Crystal, Case, Method, Remark, "Segregation energy from its most stable form, off the lattice sites beside an empty Co site, in bulk CoSi2 (negative if bound) [eV]"
Ti substituting for Co at the coincidence interface of Si-terminated CoSi2(111) with N-terminated WC-type TaN(0001), "substituting on the most open Co site, one solute atom per 0.86 nm², matched at 7:12 surface cells, rotated by 10.9°, TaN strained by -2.2% and -2.2%", r2SCAN, "not checked against measurements; an idealized interface, with no sites tried inside the TaN; a lower structure may exist; the clean interface may be only metastable; the solute relaxes over 1 Å off that site", -1.41